[r2SCAN+rVV10] AtBr₂Y₂ (C2/m): volume = 32.4 Å³ per atom